First-principles data

FeRuO4 in I41md by r2SCAN+U -> density 5.81 g/cm³, energy above competing phases -19 meV/atom